{"compound": "Cu2HgPbS2Se2", "space_group": "Fmm2", "method": "SevenNet-0 (machine-learned potential)", "remark": "without LO-TO splitting", "top zone-centre optical mode [cm^-1]": 262}
{"compound": "CdGeO3 (cadmium metagermanate)", "space_group": "R-3c", "method": "SevenNet-l3i5 (machine-learned potential)", "remark": "without LO-TO splitting", "top zone-centre optical mode [cm^-1]": 699}
{"compound": "Ca2Ge4S3Se3", "space_group": "P2/m", "method": "DFT-r2SCAN", "remark": "without LO-TO splitting", "top zone-centre optical mode [cm^-1]": 256}
{"compound": "CuRuW2", "space_group": "P4/mmm", "method": "DFT-PBEsol", "remark": "without LO-TO splitting", "top zone-centre optical mode [cm^-1]": 227}